Calculated properties

With PET-MAD-S 1.6 (machine-learned potential), we obtain for AlGa2InN2P2 [Pm] a formation energy of -0.4 eV/atom.
Calculations on Cd2Sn2NAs3 [C2] with SOGGA yield a formation energy of 0.0 eV/atom.